Ag₂Cu₃ (Fmmm, no. 69) by WC => theoretical energy band gap 0.00 eV